First-principles data

crystal  space group  functional  result
Ca2 Pt1 Si2  C2/m, No. 12  r²SCAN  average partial charge on calcium by Bader partitioning 1.37 e; average partial charge on platinum by Bader partitioning -1.63 e; average partial charge on silicon by Bader partitioning -0.55 e
Cl8 K3 Mg1 Na3  R3̄m, No. 166  r2SCAN+rVV10  average partial charge on potassium by Bader partitioning 0.85 e; average partial charge on sodium by Bader partitioning 0.88 e; average partial charge on magnesium by Bader partitioning 1.74 e; average partial charge on chlorine by Bader partitioning -0.87 e
Sc4Al3Sn  Pmm2  r²SCAN  average partial charge on scandium by Bader partitioning 1.43 e; average partial charge on aluminum by Bader partitioning -1.18 e; average partial charge on tin by Bader partitioning -2.17 e
Ba3MgSb2O9  P63/mmc  r²SCAN  average partial charge on barium by Bader partitioning 1.61 e; average partial charge on magnesium by Bader partitioning 1.78 e; average partial charge on antimony by Bader partitioning 2.97 e; average partial charge on oxygen by Bader partitioning -1.39 e
Eu1 Te4 Y2  P2/m, No. 10  r2SCAN+rVV10  average partial charge on europium by Bader partitioning 1.42 e; average partial charge on yttrium by Bader partitioning 1.86 e; average partial charge on tellurium by Bader partitioning -1.28 e
CIF3  Cmce  r2SCAN+rVV10  average partial charge on carbon by Bader partitioning 1.86 e; average partial charge on iodine by Bader partitioning 0.15 e; average partial charge on fluorine by Bader partitioning -0.67 e
HgInSBr  P3m1  r2SCAN+rVV10  average partial charge on mercury by Bader partitioning 0.19 e; average partial charge on indium by Bader partitioning 1.12 e; average partial charge on sulfur by Bader partitioning -0.88 e; average partial charge on bromine by Bader partitioning -0.43 e
Ba2 In2 O5  I4̄2m, No. 121  r²SCAN  average partial charge on barium by Bader partitioning 1.55 e; average partial charge on indium by Bader partitioning 1.83 e; average partial charge on oxygen by Bader partitioning -1.35 e
Rb3KPo2  P-4m2  r2SCAN+rVV10  average partial charge on rubidium by Bader partitioning 0.74 e; average partial charge on potassium by Bader partitioning 0.78 e; average partial charge on polonium by Bader partitioning -1.50 e
La5In2  Ibam  r²SCAN  average partial charge on lanthanum by Bader partitioning 0.73 e; average partial charge on indium by Bader partitioning -1.82 e
P1 Sc5 Se5  C2/m, No. 12  r²SCAN  average partial charge on scandium by Bader partitioning 1.71 e; average partial charge on phosphorus by Bader partitioning -1.91 e; average partial charge on selenium by Bader partitioning -1.33 e
C₁₇H₁₇BrO₄  P1̄, No. 2  r2SCAN+rVV10  average partial charge on carbon by Bader partitioning 0.22 e; average partial charge on hydrogen by Bader partitioning 0.06 e; average partial charge on oxygen by Bader partitioning -1.17 e; average partial charge on bromine by Bader partitioning -0.08 e
Ba2 Co2 Ge2 N1  P1̄, No. 2  r²SCAN  average partial charge on barium by Bader partitioning 1.25 e; average partial charge on cobalt by Bader partitioning 0.02 e; average partial charge on germanium by Bader partitioning -0.62 e; average partial charge on nitrogen by Bader partitioning -1.30 e
Sr2BiGaTe5  Cmc21  r2SCAN+rVV10  average partial charge on strontium by Bader partitioning 1.50 e; average partial charge on bismuth by Bader partitioning 0.84 e; average partial charge on gallium by Bader partitioning 0.66 e; average partial charge on tellurium by Bader partitioning -0.90 e
Ba1 Cu1 Ga1 Ir1  R3m, No. 160  r²SCAN  average partial charge on barium by Bader partitioning 1.23 e; average partial charge on iridium by Bader partitioning -1.33 e; average partial charge on copper by Bader partitioning -0.15 e; average partial charge on gallium by Bader partitioning 0.25 e
Ba1 N2 Ta1  Cmce, No. 64  r²SCAN  average partial charge on barium by Bader partitioning 1.38 e; average partial charge on tantalum by Bader partitioning 2.03 e; average partial charge on nitrogen by Bader partitioning -1.70 e
Cs1 I6 Pu1 Sn1  P312, No. 149  r2SCAN+U  average partial charge on cesium by Bader partitioning 0.86 e; average partial charge on plutonium by Bader partitioning 1.80 e; average partial charge on tin by Bader partitioning 1.02 e; average partial charge on iodine by Bader partitioning -0.61 e
Ir1 Ni2 Sc3  P3̄m1, No. 164  r²SCAN  average partial charge on scandium by Bader partitioning 1.54 e; average partial charge on nickel by Bader partitioning -1.20 e; average partial charge on iridium by Bader partitioning -2.22 e
Ag2 Eu1 In4 Na1  Amm2, No. 38  r²SCAN  average partial charge on sodium by Bader partitioning 0.81 e; average partial charge on europium by Bader partitioning 1.27 e; average partial charge on silver by Bader partitioning -0.72 e; average partial charge on indium by Bader partitioning -0.16 e
Au1 Ru1 Sc1 Zn1  Pmmm, No. 47  r²SCAN  average partial charge on scandium by Bader partitioning 1.58 e; average partial charge on ruthenium by Bader partitioning -0.73 e; average partial charge on gold by Bader partitioning -1.09 e; average partial charge on zinc by Bader partitioning 0.23 e
In1 La1 N1 Sr2  P4/mmm, No. 123  r2SCAN+rVV10  average partial charge on strontium by Bader partitioning 1.29 e; average partial charge on lanthanum by Bader partitioning 1.41 e; average partial charge on indium by Bader partitioning -2.08 e; average partial charge on nitrogen by Bader partitioning -1.92 e
Be1 I3 Rb1  C2/m, No. 12  r2SCAN+rVV10  average partial charge on rubidium by Bader partitioning 0.85 e; average partial charge on beryllium by Bader partitioning 1.62 e; average partial charge on iodine by Bader partitioning -0.82 e
In1 La5 Te4  I4/m, No. 87  r2SCAN+rVV10  average partial charge on lanthanum by Bader partitioning 1.49 e; average partial charge on indium by Bader partitioning -1.75 e; average partial charge on tellurium by Bader partitioning -1.43 e
ordered RuGa₀.₇₅Al₀.₂₅  Pmmm, No. 47  r²SCAN  average partial charge on ruthenium by Bader partitioning -0.92 e; average partial charge on gallium by Bader partitioning 0.54 e; average partial charge on aluminum by Bader partitioning 2.08 e